Calculated properties

formula	symmetry	functional	E_g (r2SCAN+SOC) [eV]	observed
scheelite hafnium germanate	-	r2SCAN with spin-orbit coupling	5.02	-
CuAu-I ordered InGaAs2	P-4m2	r2SCAN with spin-orbit coupling	0.27	Ga0.5In0.5As (alloy): band gap 0.8 eV (polycrystal, 100 K, direct, n = 5e16 to 2.5e18 cm-3, photoconductivity)
silver tantalum oxide (Ag₃Ta₇O₁₉)	P6₃/m	r2SCAN with spin-orbit coupling	2.16	-